First-principles data

Formula & Case & Method & Remark & Direction-averaged optical permittivity \\
\hline
tetragonal (P42/nmc) Hf0.5Zr0.5O2 with Co on 6.25% of the cation sites and compensating vacancies on 3.12% of the O sites & stress-free, one quasi-random Hf15Zr15Co2O62 cell & DFT (LDA) & not checked against measurements; the gap is narrow, which makes responses unsure & 5.44 \\
tetragonal (P42/nmc) Hf0.5Zr0.5O2 with W on 12.5% of the cation sites and compensating vacancies on 6.25% of the cation sites & stress-free, one quasi-random Zr14Hf12W4O64 cell & DFT (r2SCAN) & not checked against measurements; the tetragonal cell is distorted, and is tetragonal only on average & 4.96 \\
P21/c ZrO₂ with 12.5% Si on the cation sublattice in a layered arrangement that sequentially fills neighboring cation planes normal to the polar-phase a axis & stress-free, Zr28Si4O64 cell & hybrid DFT (HSE06) & not checked against measurements & 4.37 \\
tetragonal (P42/nmc) phase of ZrO₂ doped with Ga on 6.25% of cation sites, with 1.56% of the O sites vacant for charge compensation & clamped to the polar phase's (001) plane at +1% biaxial strain, in its own lowest orientation, one quasi-random Zr30Ga2O63 cell & DFT (LDA) & not checked against measurements & 5.42 \\
monoclinic (P21/c) HfO2 with Ti on 12.5% of the cation sites & stress-free, one quasi-random Hf28Ti4O64 cell & DFT-PBEsol & not checked against measurements & 5.24 \\
(Y, Ta) co-doped monoclinic HfO₂ (P21/c) with 12.5% Y and 12.5% Ta on the cation sites & stress-free, one quasi-random Hf24Y4Ta4O64 cell & r2SCAN+rVV10 & not checked against measurements & 4.64 \\
polar orthorhombic (Pca21) ZrO₂ with Sc on 6.25% of the cation sites and Mo on 3.12% of the cation sites & stress-free, one quasi-random Zr29Sc2MoO64 cell & DFT (LDA) & not checked against measurements & 5.63 \\
tetragonal (P42/nmc) phase of Hf₀.₅Zr₀.₅O₂ doped with Be on 6.25% of cation sites, with 3.12% of the O sites vacant for charge compensation & stress-free, one quasi-random Hf15Zr15Be2O62 cell & DFT (LDA) & not checked against measurements & 5.20 \\
monoclinic (P21/c) ZrO2 with Gd on 6.25% of the cation sites, Ge on 3.12% of the cation sites and compensating vacancies on 1.56% of the O sites & stress-free, one quasi-random Zr29Gd2GeO63 cell & DFT (r2SCAN) & not checked against measurements & 4.74 \\
polar orthorhombic (Pca21) Hf0.5Zr0.5O2 with Al on 6.25% of the cation sites and compensating vacancies on 1.56% of the O sites & (111) film at -2% biaxial strain, one quasi-random Hf15Zr15Al2O63 cell & DFT (r2SCAN) & not checked against measurements; the polar phase is strongly distorted & 4.74 \\
N-substituted o-Hf₀.₅Zr₀.₅O₂ (Pca2₁, polar) with N on 6.25% of anion sites and compensating vacancies on 3.12% of O sites & stress-free, one quasi-random Hf16Zr16O58N4 cell & DFT-PBEsol & not checked against measurements & 5.54 \\
P42/nmc-phase HfO₂ with 1.56% O-site vacancies left uncompensated & clamped to the polar phase's (111) plane at +2% biaxial strain, in its own lowest orientation, Hf32O63 cell & DFT-PBEsol & not checked against measurements; the tetragonal cell is distorted, and is tetragonal only on average & 5.26 \\
polar orthorhombic (Pca21) HfO2 with Ca on 3.12% of the cation sites and compensating vacancies on 1.56% of the O sites & stress-free, one quasi-random Hf31CaO63 cell & DFT (LDA) & not checked against measurements & 5.09 \\
polar o-Hf₀.₅Zr₀.₅O₂ with 9.38% of the cations replaced by Cd and 4.69% of the O sites left vacant as compensation & stress-free, one quasi-random Zr15Hf14Cd3O61 cell & hybrid DFT (HSE06) & not checked against measurements; the polar phase is strongly distorted; a more distorted form of the stress-free polar phase is lower & 4.45 \\
tetragonal (P42/nmc) ZrO2 with V on 12.5% of the cation sites and compensating vacancies on 3.12% of the cation sites & stress-free, one quasi-random Zr27V4O64 cell & DFT (r2SCAN) & not checked against measurements; the tetragonal cell is distorted, and is tetragonal only on average & 5.17 \\
tetragonal (P42/nmc) phase of ZrO₂ doped with Al on 6.25% of cation sites, with 1.56% of the O sites vacant for charge compensation & clamped to the polar phase's (001) plane at 0% biaxial strain, in its own lowest orientation, one quasi-random Zr30Al2O63 cell & DFT (LDA) & not checked against measurements & 5.39 \\
tetragonal (P42/nmc) phase of Hf₀.₅Zr₀.₅O₂ doped with Lu on 6.25% of cation sites, with 1.56% of the O sites vacant for charge compensation & clamped to the polar phase's (001) plane at 0% biaxial strain, in its own lowest orientation, one quasi-random Hf15Zr15Lu2O63 cell & DFT-PBEsol & not checked against measurements; the tetragonal cell is distorted, and is tetragonal only on average & 5.26 \\
polar orthorhombic (Pca21) Hf₀.₅Zr₀.₅O₂ with Al on 3.12% of the cation sites and Ta on 3.12% of the cation sites & stress-free, one quasi-random Hf15Zr15AlTaO64 cell & DFT (r2SCAN) & not checked against measurements & 4.86 \\
polar orthorhombic (Pca21) HfO₂ with Gd on 6.25% of the cation sites and Ta on 6.25% of the cation sites & stress-free, one quasi-random Hf28Gd2Ta2O64 cell & DFT (r2SCAN) & not checked against measurements & 4.75 \\
P42/nmc tetragonal HfO₂ containing 6.25% indium and 6.25% tantalum on the metal sites & stress-free, one quasi-random Hf28In2Ta2O64 cell & r2SCAN+rVV10 & not checked against measurements; the tetragonal cell is distorted, and is tetragonal only on average & 4.77 \\
polar orthorhombic (Pca21) ZrO₂ with Ba on 3.12% of the cation sites and Ta on 6.25% of the cation sites & stress-free, one quasi-random Zr29Ta2BaO64 cell & DFT-PBEsol & not checked against measurements & 5.56 \\
polar orthorhombic (Pca21) Hf₀.₅Zr₀.₅O₂ with Y on 12.5% of the cation sites and Nb on 12.5% of the cation sites & stress-free, one quasi-random Hf12Zr12Y4Nb4O64 cell & DFT (LDA) & not checked against measurements & 5.46 \\
tetragonal (P42/nmc) phase of ZrO₂ doped with Ga on 12.5% of cation sites, with 3.12% of the O sites vacant for charge compensation & clamped to the polar phase's (111) plane at +2% biaxial strain, in its own lowest orientation, one quasi-random Zr28Ga4O62 cell & DFT (LDA) & not checked against measurements; the tetragonal cell is distorted, and is tetragonal only on average & 5.32 \\
P42/nmc tetragonal HfO₂ containing 6.25% aluminum and 6.25% tantalum on the metal sites & clamped to the polar phase's (001) plane at 0% biaxial strain, in its own lowest orientation, one quasi-random Hf28Al2Ta2O64 cell & DFT-PBEsol & not checked against measurements; the tetragonal cell is distorted, and is tetragonal only on average & 5.01 \\